Simulation summary

| Compound | Symmetry | Case | Theory | Remark | Phonon frequency at the scattering resonance [THz] |
|---|---|---|---|---|---|
| C | Fd-3m | Ag on C's site, neutral, 3 unpaired electrons | HSE06 (partly with r2SCAN force constants) + T-matrix | not checked against measurements; leaves out scattering by the defect's spin or reorientation; from a small supercell, whose images affect the defect strongly | 5.3 |
| tetragonal rutile O2Sn | - | tin-site vanadium, defect charge of +1 | PBEsol (partly with r2SCAN force constants) + T-matrix | not checked against measurements; the defect's scattering is probably a little low; a weak resonance can come from the cell's size; the change in the bonds probably reaches beyond the atoms calculated | 1.8 |